## Zr₃Y [Pm-3m]
PBE results
remark: doubtful
DOS at the Fermi level: 1.742 states/eV per atom

## MoMnGe₂ [P2₁], biaxially strained by +1% in the (001) plane
MACE-MPA-0 (machine-learned potential) results
strain energy: 2.095 meV per atom
direction-averaged in-plane stress σ_ip (positive for tension): 2.214 GPa

## Co₅Ru₂Ge₂Si₂ [P3m1]
MACE-MPA-0 (machine-learned potential) results
isotropic shear modulus μ (Hill approximation): 51.80 GPa
Young's modulus E in the Hill approximation: 142.2 GPa
elastic stiffness coefficient c11: 297.6 GPa
elastic stiffness coefficient c12: 185.5 GPa
elastic stiffness coefficient c13: 126.8 GPa
elastic stiffness coefficient c33: 232.8 GPa

## ordered CdSe₀.₄Te₀.₆ [R3m]
PBEsol+D3 results
theoretical energy gap: 0.30 eV
measured: CdSe0.4Te0.6 (alloy): band gap 1.32 eV (minimum of gap versus composition)

## HfV₄CN₄ [R3m]
MACE-MPA-0 (machine-learned potential) results
elastic stiffness coefficient c44: 113.9 GPa
ν_H: 0.311
longitudinal acoustic velocity (polycrystalline average): 7.062 km s⁻¹
transverse elastic wave velocity in the polycrystal: 3.701 km s⁻¹
Debye temperature from elastic constants: 583.7 K

## pyrochlore indium germanate, at 1.5 gigapascals
PBE0@PBE results
theoretical energy gap: 3.82 eV
measured: In2Ge2O7 (C2/m) at ambient pressure: band gap 4.43 eV

## rock-salt calcium selenide, +1.5% axial strain along [110] at fixed cross-section
PBE results
hole effective mass (harmonic mean over directions): 0.410 m_0
strain energy: 1.316 meV per atom
σ (uniaxial, tension positive): 1.273 GPa

## ordered AlTe₀.₅Se₀.₅ [R3m]
vdW-DF-C09 results
formation energy from the elements: -0.51 eV atom⁻¹

## HInO₂ [Pmn2₁], biaxially strained by -2.4% in the (001) plane
r²SCAN+D4 results
strain energy: 9.703 meV per atom
direction-averaged in-plane stress σ_ip (positive for tension): -6.300 GPa

## SnHfSr₂S₆ [P-3m1]
mBJ results
CBM effective mass: 0.43 m_0

## MoHfO₅ [I4mm]
optB88-vdW results
average volume per atom: 19.4 Å³/atom

## Ag3Sb [Pmm2]
r²SCAN+rVV10 results
density of electronic states g(E) within roughly 0.2 eV on either side of the Fermi level: 0.268 states/eV per atom
Fermi-surface average of v_F: 9.663 10⁵ m/s

## Hf4ZrC5 [R-3m], -1% biaxial strain in the (0001) plane
PBE results
lattice strain perpendicular to the (0001) planes: 0.533 %

## In2Ga5P2Sb5 [Cm]
LDA results
remark: doubtful: it includes the strain energy of another functional's geometry
formation energy from the elements: -0.13 eV atom⁻¹

## V₂Ti [Fd-3m]
MS2 results
density of electronic states g(E) within roughly 0.2 eV on either side of the Fermi level: 2.709 states/eV per atom

## Cd₂Cu₂N [P4/mmm]
PBE results
density of electronic states g(E) within roughly 0.2 eV on either side of the Fermi level: 0.372 states/eV per atom

## In₂Mn₃Re₃C₂ [Pmmm]
r2SCAN results
remark: not the ground state; doubtful
total energy with respect to the P4mm-ordered phase: -26.07 meV per atom

## CoPdNi2 [C2/m]
r2SCAN results
remark: doubtful: it includes the strain energy of another functional's geometry
formation energy from the elements: 0.06 eV atom⁻¹

## PbHg₂P₂ [P-4m2], at 6 gigapascals
PBE results
theoretical energy gap: 0.00 eV

## Pt2Si [I4/mmm], +1% uniaxial strain along [001]
rSCAN results
density of electronic states g(E) within roughly 0.2 eV on either side of the Fermi level: 0.234 states/eV per atom
Fermi-surface average of v_F: 11.39 10⁵ m/s

## manganese(II) sulfide [P6₃/mmc]
PBE results
remark: doubtful
density of electronic states g(E) within roughly 0.2 eV on either side of the Fermi level: 0.331 states/eV per atom

## spinel Ti₂MnO₄, ε_[001] = +1%, uniaxial
PBEsol results
average volume per atom: 10.9 Å³/atom

## MnCdPI [Cm]
optB86b-vdW results
theoretical energy gap: 0.00 eV

## SnGe₂O₆ [C222], using the SnSi₂O₆ cell parameters
SCAN results
remark: doubtful
hole effective mass (harmonic mean over directions): 3.178 m_0

## LiNbO3-type zinc metastannate, ε_[11-20] = +2%, uniaxial
PBE0@PBE results
theoretical energy gap: 3.69 eV
measured: unstrained ZnSnO3 (R3c): band gap 3.4 eV

## InSbPAs [Pmm2]
PBE results
average volume per atom: 24.5 Å³/atom

## ZrSiC2 [P3m1]
PBEsol results
average volume per atom: 13.1 Å³/atom

## lacunar spinel GaMo₄Se₈
PBEsol results
formation energy from the elements: -0.62 eV atom⁻¹

## SnAl₃ [P6₃/mmc]
PET-OMAD-S (machine-learned potential) results
formation energy from the elements: 0.13 eV atom⁻¹

## AlGa₆P₂As₅ [Cm]
SevenNet-l3i5 (machine-learned potential) results
average volume per atom: 22.8 Å³/atom

## NbZrHf₂O₈ [Pmm2], biaxially strained by +1.6% in the (001) plane, cell otherwise fixed
LDA results
remark: doubtful
density of electronic states g(E) within roughly 0.4 eV on either side of the Fermi level: 0.300 states/eV per atom

## LuGa2AlO6 [R3]
revTPSS results
CBM effective mass: 0.29 m_0